Computed values

r²SCAN run on hexagonal BaPd3Tl2 [P6mm, No. 183] finished: energy of formation = -0.5 eV per atom
r²SCAN+rVV10 run on CrSiTe3 [R-3] finished: energy of formation = -0.3 eV per atom
r²SCAN run on cubic NiRhBe2 [Fm-3m, No. 225] finished: energy of formation = -0.6 eV per atom
r²SCAN run on rhombohedral Na3TbCl6 [R3, No. 146] finished: energy of formation = -2.3 eV per atom